Computed values

According to r2SCAN+rVV10, Ruddlesden-Popper Ba<sub>4</sub>S<sub>10</sub>Zr<sub>3</sub> (I4/mmm) has a ⟨ħω_LO⟩ of 35 meV and a static dielectric constant ε<sub>0</sub> in the Fröhlich polaron model of 62.2.